Calculated properties

α-quartz SiO2 (P3221), S on O's site next to Sn on Si's site, charge +1, spin 1/2, about C1 symmetry, nucleus: S with 1 Si at 2.17 Å and 1 Sn at 2.45 Å, part of the defect and with the most spin by HSE06 (remark: the isotropic part lacks core polarization) → A_iso(³³S) 19.7 MHz, uniaxial hyperfine constant (A∥ − a)/2 of sulfur-33 83.5 MHz
rutile O2Sn, cobalt at the tin position (Co_Sn), charge 0, spin 1/2, about D2h symmetry, nucleus: Co with 6 O at 1.91 to 1.93 Å, part of the defect and with the most spin by DD-PBE0 on HSE06 geometries (remark: transition-metal guests' couplings missed their lab check; the orbital term is left out, and may be large) → A_iso(⁵⁹Co) -115 MHz, ⁵⁹Co dipolar hyperfine term A_dip (A∥ = A_iso + 2A_dip) -137 MHz
the reaction N2H4* → NH2NH* + H* on Ir(100) by optB88-vdW//rev-vdW-DF2 (remark: not checked against measurements) → reaction energy with each species adsorbed separately -0.36 eV
a-MgSiO3, one Ar atom, at one cell's bottleneck, in a ring of 3 Mg, 3 Si and 6 O atoms, centred 2.03 Å from the nearest atom of the undisturbed glass, closest contact Ar to O 2.60 Å by PBE0-D3(BJ) on r2SCAN+rVV10 geometries (remark: not checked against measurements; a learned potential made the glass; bonds of the glass change; one of the path's saddles is unconfirmed, so the barrier may be too low; a lower path may be missing) → bottleneck energy of the easiest permeation path through the glass, relative to the permeant in vacuum 3.88 eV, diffusion energy barrier ΔE_diff (top of the easiest pathway through the glass, with the lowest-energy site as zero) 3.57 eV
acetylacetone (enol) adsorbed on bare rutile GeO2(110), molecular adsorbate, areal density 0.93 nm⁻² by RPBE-D3//r2SCAN+rVV10 (remark: depends on the slab's thickness; at best metastable, as a reacted form is lower in r2SCAN+rVV10) → binding energy to the surface (negative if bound) -1.20 eV
β-Si3N4(0001) with surface densities of 6.0 nm⁻² for NH2 and 6.0 nm⁻² for NH, band of the skeletal bend at Si bonded to C, N and two O (mixed with the Si-C stretch of C bonded to two C and Si; the highest in wavenumber of 3 such; one mode per cell) at the reacting site after the step N-H* + SiPh(OMe)3 → N-SiPh(OMe)2* + MeOH, 1.5 nm² surface cell by r2SCAN+rVV10 (remark: not checked against measurements; the product may have lower forms) → IIR per cell (E ⊥ surface) 7.2 km/mol
gaseous W(CO)2(N2), name: dicarbonyl(dinitrogen)tungsten by binary-encounter-Bethe (BEB) theory on G0W0 levels//ωB97X-D3(BJ) (remark: not checked against measurements) → total EI cross section (50 eV) 16.0 Å², total EI cross section (70 eV) 16.9 Å², total EI cross section (100 eV) 16.7 Å², total EI cross section (200 eV) 13.5 Å², total EI cross section (500 eV) 8.15 Å², total EI cross section (1000 eV) 4.99 Å²
HfB2 (hafnium boride) (P6/mmm), chlorine trapped by the hafnium vacancy, Cl coordination: 4 B + 2 Hf by r²SCAN → smallest ħω of the three localized Cl modes in a rigid host lattice 34 meV, second-lowest of the three local vibrational mode energies of Cl (host atoms fixed) 34 meV, highest of the three localised-mode energies of chlorine (frozen host) 39 meV
bare MgO(100), Cl atom (bonded to Si, and to Mg of the surface; Cl-Si 2.29 Å, Cl-surface Mg 2.49 Å; one of 2 alike) of intact adsorbed SiHCl3, coverage 0.71 per nm² by HSE06 ΔSCF on r2SCAN+rVV10 geometries (remark: not checked against measurements; a bond of the surface opens) → Cl 2p3/2 binding energy shift relative to Cl bonded to Si in gas-phase SiHCl3 -3.48 eV
an extra Ar atom in amorphous W2N, in one cell, at the most stable site, with nearby atoms W 2.63, N 2.65, N 2.70, N 2.70, N 2.77, N 2.80, N 2.85, W 3.04, W 3.09, W 3.26, W 3.30, W 3.32, W 3.33 Å away by r²SCAN (remark: a most stable site has a host atom moved to another place, and a lower one may have been missed; a learned potential made the glass) → Bader charge on Ar -0.07 e, approximate partial volume of Ar 14.3 Å^3, largest displacement magnitude among host atoms (on N) 2.22 Å
O vacancy with added H near the amorphous Al2O3/amorphous SiO2 interface, 2.6 Å from interface 1 on the amorphous Al2O3 side by r²SCAN (remark: one site in one model; the passivant doesn't stay bonded at the defect; its depth differs with its charge; this method missed its lab check) → length of the O-H bond, charge +3 1.009 Å, oxygen–hydrogen harmonic stretching wavenumber, charge state +3 2937 cm⁻¹, anharmonic O-H stretch wavenumber, charge state +3 2564 cm⁻¹, harmonic O-D stretch wavenumber at charge state +3 2138 cm⁻¹, O-D stretch frequency including anharmonicity, defect charge +3 1944 cm⁻¹
gaseous TiF3(NH3), name: amminetrifluorotitanium by G0W0@ωB97X-D3(BJ)//ωB97X-D3(BJ) (remark: not checked against measurements) → vertical ionization energy from occupied level 1 (counted from the HOMO, degenerate levels as one) 7.8 eV, vertical ionization energy from occupied level 2 (counted from the HOMO, degenerate levels as one) 13.3 eV, vertical ionization energy from occupied level 3 (counted from the HOMO, degenerate levels as one) 13.7 eV, vertical ionization energy from occupied level 4 (counted from the HOMO, degenerate levels as one) 14.1 eV, vertical ionization energy from occupied level 5 (counted from the HOMO, degenerate levels as one) 14.4 eV, vertical ionization energy from occupied level 6 (counted from the HOMO, degenerate levels as one) 14.6 eV
gas-phase dissociation LaCp2(SH) → LaCp(SH) + Cp by ωB97M-V//ωB97X-D3(BJ) (remark: not checked against measurements) → energy required to break the bond at T = 0 K 4.57 eV
gas-phase dissociative ionization e⁻ + TaEtCl4 → TaCl4 + C2H5⁺ + 2 e⁻ by CCSD(T)//ωB97X-D3(BJ) (remark: not checked against measurements) → 0 K thermochemical limit for the reaction 10.35 eV
H-covered AlN(000-1), reaction Zn(C2H5)2(g) + H* → ZnC2H5* + C2H6(g) (exchange with a surface group; the molecule's C atom bonds to the surface group's H atom, and the rest of the molecule stays on the surface) at a surface N atom, top layer 75% H-covered, surface cell of 1.00 nm² by RPBE//r2SCAN+rVV10 (remark: not checked against measurements) → intrinsic activation energy (adsorbed state to transition state) 1.10 eV, transition-state energy relative to the separated reactants 1.16 eV, reverse barrier from the adsorbed products 1.36 eV, overall ΔE‡ including the desorption step (greatest rise from any state to any that follows it) 1.16 eV
F atom transfer from adsorbed SiHF2 to the Si-terminated Mo5Si3(110) surface, leaving SiHF* by RPBE//rev-vdW-DF2 → forward barrier Ea,fwd, referenced to the adsorbed reactant 1.10 eV
the gas-phase abstraction Hf(CH3O)4 + O → Hf(CH3O)3(HCHO) + OH by transition-state theory with Eckart tunneling on PW6B95-D3(BJ)//ωB97X-D3(BJ) (remark: not checked against measurements; overstated, as the saddle lies below the reactants) → common logarithm of the high-pressure limiting rate coefficient in cm³ molecule⁻¹ s⁻¹ at 100 °C -9.3, common logarithm of the high-pressure limiting rate coefficient in cm³ molecule⁻¹ s⁻¹ at 200 °C -9.3, common logarithm of the high-pressure limiting rate coefficient in cm³ molecule⁻¹ s⁻¹ at 300 °C -9.5, common logarithm of the high-pressure limiting rate coefficient in cm³ molecule⁻¹ s⁻¹ at 400 °C -9.6
an N vacancy near the interface of Al2SiO5 on GaN(0001), 6.2 Å into the GaN from interface 2, the N face, (000-1), of GaN against Al2SiO5, total charge +2, reaction: H in the N vacancy → the vacancy + H on a nearby anion by r2SCAN + transition-state theory with a kT/h prefactor (remark: one path at one site in one model; the products have a lower arrangement; not checked against measurements) → base-10 logarithm of the reverse rate constant (s⁻¹) including zero-point energy at 125 °C 4.7, base-10 logarithm of the reverse rate constant (s⁻¹) including zero-point energy at 400 °C 8.3
cubic SrTiO3 (Pm-3m) with Nb on 6.25% of the Ti sites (1.0×10²¹ cm⁻³), periodic array of neutral dopants, at the undoped r2SCAN lattice, no spin-orbit coupling by LAK on r2SCAN geometries (remark: not checked against measurements; forms that distort the whole host were lower) → doping-induced shift of the lowest sublevel of the split valence band edge -0.173 eV, spectral weight carried by the lowest component of the split valence band maximum 9 %, ΔE on doping of the 2nd-lowest split VBM level -0.060 eV, share of the valence-band-edge spectral weight in the second-lowest split level 90 %
Si-H scission in the SiGe cluster model SiH(GeH3)2-H by H2O, assisted by H3PO4, in water, direct mechanism with no adduct intermediate, 3 additional explicit waters, etchant concentration 1 mol/L by ωB97M-V/C-PCM//B3LYP-D4 (remark: this method missed its lab check) → ΔG‡ at 25 °C (maximum rise in G from the reactants or any prior minimum) 149.0 kJ mol⁻¹, lg(k/s⁻¹) per bond from Eyring theory at 25 °C and c(etchant) = 1 mol/L -13.3
amorphous Ga-Zn oxide (Ga:Zn = 2:1), Ga atom (bonded to 4 O; 3.04 Å from the defect) at interstitial H (charge -1; as H on metal; nearest metals Ga at 1.6 Å, Zn at 1.9 Å, Ga at 3.0 Å, Ga at 3.3 Å and Ga at 3.6 Å) by r²SCAN (remark: such values missed their lab check; a learned potential made the glass; usually not the lowest form at this charge; includes a lasting rearrangement of the glass) → nuclear quadrupole coupling constant C_Q of ⁷¹Ga -12.6 MHz, quadrupole asymmetry parameter η 0.36
amorphous indium-zinc oxide (2:1 In:Zn), O atom (bonded to 3 In and 1 Zn at 1.92 to 2.26 Å), no defects, quench #5 by r2SCAN with semicore states (remark: such values missed their lab check; a learned potential made the glass) → nuclear quadrupole coupling constant C_Q of ¹⁷O -1.75 MHz
the gas-phase dissociative electron attachment e⁻ + CoCp(C2Me2) → CoCp⁻ + MeC≡CMe, C2Me2: 2-butyne by r2SCAN-D4//ωB97X-D3(BJ) (remark: not checked against measurements; a ground state's spin is unsure; a structure keeps a stray imaginary mode) → 0 K thermochemical limit for the reaction 1.47 eV
transition state of the gas-phase abstraction Ti(CH3CH(CH3)O)4 + H → Ti(CH3CH(CH2)O)(CH3CH(CH3)O)3 + H2, reaction path with spin multiplicity 2 by ωB97X-D3(BJ) → distance between the C and H atoms of the bond being broken 1.40 Å, Mayer bond order of the scissile carbon–hydrogen bond 0.42, r_H–H (bond being formed) 0.92 Å, H-H Mayer bond order (forming bond) 0.55
(V_O + Cl) near the interface of amorphous SiO2 with overlying monoclinic HfO2(001), 0.7 Å from interface 1, on the monoclinic HfO2 side by TASK (remark: one site in one model; shallow levels aren't counted; the defect moves or rebonds away from this site) → stable charge state (EF at VBM of monoclinic HfO2) 1 e, stable q for EF = CBM of monoclinic HfO2 -1 e
amorphous indium-gallium oxide (1:5 In:Ga), O atom (bonded to 3 Ga; 3.65 Å from the defect) at interstitial H (charge +1; as a hydroxyl; nearest metals Ga at 2.3 Å, Ga at 2.5 Å, Ga at 2.5 Å, Ga at 2.7 Å and Ga at 3.2 Å) by LAK on r2SCAN geometries (remark: such values missed their lab check; a learned potential made the glass) → nuclear quadrupole coupling constant C_Q of ¹⁷O 5.18 MHz
bare (0001) surface of θ-TaN ending in an Ta layer, ordered monolayer of the phosphonic acid C12H27O3P (R-PO(OH)2 → RPO3H* + ½ H2, R = dodecyl) by rev-vdW-DF2 (remark: not checked against measurements; the uncoated surface has a lower, rebuilt form; a small difference, which magnifies errors; at one density or more, a head's P has sunk onto the metal, so it's no plain phosphonate; at one density or more, a packing with broken molecules is lower, so the layer may not last; at one density or more, a proton has passed between the heads, so the equation gives their average form) → grafting energy per additional molecule between grafting densities of 3.84 and 4.48 nm⁻² (negative = favourable) -3.0 eV
monoclinic (P21/c) HfO2 with Gd on 6.25% of the cation sites and compensating vacancies on 1.56% of the O sites, clamped to the polar phase's (001) plane at 0% biaxial strain, in its own lowest orientation, one quasi-random Hf30Gd2O63 cell by r²SCAN (remark: not checked against measurements) → energy relative to the polar orthorhombic Pca2_1 film -36.2 meV per formula unit
ordered Hf0.5Zr0.5O2 (Pc), lanthanum at the hafnium position neighboring an interstitial hydrogen atom (La_Hf–H_i), polar orthorhombic phase, Hf and Zr in alternate (001) planes, charge -2, C1 symmetry, local vibrational mode: the highest of 3 by r²SCAN → harmonic frequency 1474 cm⁻¹, harmonic frequency with the defect's H replaced by D 1054 cm⁻¹
Rh(111) with 4.0 Cl/nm² on the terrace, etch step *RhCl2 + *Cl → RhCl3(g) (the Rh is an adatom, and takes Cl from the terrace), 0.99 nm² supercell by r2SCAN+rVV10 (remark: its electronic state is in doubt; r2SCAN+rVV10's magnetism here may be an artefact) → r(Rh-Cl) at the TS, bond formed 2.62 Å, rhodium-chlorine distance in the transition-state geometry, for the bond that breaks 2.78 Å, minimum possible magnitude of the TS imaginary frequency 65 cm⁻¹
ceria (CeO2), Au at the Ce position by HSE06 (remark: spin-orbit coupling matters here, and is left out; less sure for a partly filled d or f shell; r2SCAN misplaces the host's 4f levels; a lower state may be missing; the host's gap may be too narrow) → (3-/-) charge transition level above the VBM 3.13 eV, (3-/-) charge transition level below the CBM 0.50 eV
reaction Ru(Me-amd)2(CO)2* → Ru(CH3NC(CH3)NCH2)(Me-amd)(CO)2* + H* on Al-terminated RuAl(100) precovered with 22.3 Ru per nm², 1.61 nm² cell, Me-amd: N,N'-dimethylacetamidinate by r2SCAN+rVV10//rev-vdW-DF2 (remark: the same calculation in rev-vdW-DF2 missed its lab check on clean surfaces' barriers; may include the slab's own magnetism; the search may have missed a lower arrangement of the layer; it binds differently on the clean surface) → TS energy shift, covered minus clean surface, gas-referenced -5.82 eV